With DFT-HSE06, we obtain for the (11$\bar{2}$0) surface plane of Cl$_6$LaNa$_3$ (R$\bar{3}$) (t$_{film}$ = 7.0 Å) a surface energy of 0.15 J/m².

With DFT-HSE06, we obtain for the (10$\bar{1}$0) surface plane of Au$_3$Ca$_2$Zn$_6$ (P$\bar{6}$2m) (t$_{film}$ = 6.6 Å) (remark: doubtful) a density of states within about 0.2 eV of the Fermi level of 0.334 states/eV per atom.

With r2SCAN+D3(BJ), we obtain for a sheet of NiV2Se6 (C2/m) (1 layer) a work function of 5.30 eV.

With DFT-PBEsol, we obtain for P replacing C (site 2 of 4) in C$_2$Si$_3$Sn (P3m1) (site fraction 1/12) a density of states within about 0.4 eV of the Fermi level of 0.113 states/eV per atom.

With DFT-r2SCAN, we obtain for a neutral Pd vacancy (site 2 of 4) in AgPd$_8$Zn$_2$ (C2/m) (simulation box of 33 atoms) a density of states within about 0.4 eV of the Fermi level of 0.762 states/eV per atom.

With r2SCAN+rVV10, we obtain for a neutral Co-on-Ni antisite in Fe4Co3Ni (Pmmm) (32-atom cell) a density of states within about 0.4 eV of the Fermi level of 0.610 states/eV per atom, a spin polarisation near the Fermi level of -56.03 %, a net spin moment of the cell of 74.24 μB and a largest spin moment on one atom of 3.107 μB.

Calculations on a two-dimensional crystal of AsS$_2$Tl (P$\bar{1}$) (layer count 1) with GLLB-SC yield an electron effective mass of 5.29 electron masses.

Calculations on a neutral B interstitial in vanadium(II) sulfide (P$\bar{6}$m2) (36-site supercell, μ_S at the S-rich limit) with DFT-PBEsol yield a formation energy of 3.74 eV.

With vdW-DF-cx, we obtain for a thin (100)-oriented layer of CuHfPd$_2$ (~8 Å slab cut parallel to the {110} planes of the tetragonal parent structure) a calculated band gap of 0.00 eV.

Calculations on the (010) surface plane of Cs$_2$PdS$_2$ (Immm) (t$_{film}$ = 11.0 Å) with DFT-PBEsol yield an electron affinity of 3.22 eV.

With DFT-PBEsol, we obtain for neutral Ga on the In site in GaInTe$_3$ (P1) (30-atom supercell, elemental reference states) a formation energy of -0.02 eV.

With DFT-PBEsol, we obtain for Sn replacing In (site 2 of 2) in In$_3$Mg$_{12}$Pt (P4/mmm) (site fraction 1/6) a substitution energy of -0.26 eV.

Calculations on Pb substituting for Bi in Ti6ZnBi (Pm-3) (1 in 4) with r2SCAN+rVV10 yield a substitution energy of 0.11 eV.

Calculations on the (010) surface plane of CaGePd (P2$_1$/c) (t$_{film}$ = 11.4 Å) with DFT-HSE06 (remark: doubtful: it includes the strain energy of another functional's geometry) yield a surface energy of 1.08 J/m².

Calculations on the (110) surface plane of Fe$_2$MnNi$_3$ (Amm2) (t$_{film}$ = 3.7 Å) with BLYP yield a density of states within about 0.2 eV of the Fermi level of 1.057 states/eV per atom, a spin polarisation near the Fermi level of -72.60 % and a largest spin moment on one atom of 3.810 μB.

With DFT-r2SCAN, we obtain for MoVC2 (P-3m1) a density of states within about 0.2 eV of the Fermi level of 0.773 states/eV per atom and a mean Fermi velocity of 2.993 10⁵ m/s.

Calculations on the (0001) surface plane of D019 trinickel aluminide (t$_{film}$ = 8.1 Å) with mTASK yield a magnetic moment of 0.35 μB per atom.

With DFT (LDA), we obtain for the (111) surface of vacancy-ordered double perovskite Cs2HfBr6 (Fm-3m) (18.7 Å film) an ionization energy of 6.45 eV.

With MS1, we obtain for the (10-10) surface of rhombohedral Ni3Se2 (R32) (6.9 Å film) a work function of 4.92 eV.

With DFT-PBEsol, we obtain for a neutral P self-interstitial in rhabdophane-type lanthanum(III) phosphate (simulation box of 36 atoms) a calculated gap between filled and empty levels of 0.868 eV.

With DFT-HSE06, we obtain for kieserite-type H$_2$NiO$_5$Se a calculated widest gap near the Fermi level of 4.826 eV, a calculated gap between filled and empty levels of 4.826 eV and a largest spin moment on one atom of 1.750 μB.

With r2SCAN+rVV10, we obtain for minium (trilead tetraoxide) a formation energy of -1.20 eV per atom. In experiments on it, the formation enthalpy is -718.4 kJ/mol (298.15 K).

Calculations on the (001) surface plane of Au$_2$MnSn$_6$ (Immm) (t$_{film}$ = 21.4 Å) with DFT-r2SCAN yield a calculated band gap of 0.00 eV.

With optPBE-vdW, we obtain for Co$_3$LaRh$_2$ (Cmmm) a density of states within about 0.4 eV of the Fermi level of 1.579 states/eV per atom, a spin polarisation near the Fermi level of -44.58 % and a largest spin moment on one atom of 1.514 μB.